Computed values

Within r²SCAN, of the electrons alone, at long wavelengths, Na₂PdS₂ (space group Cmc2₁) is found to have a refractive index of 2.466.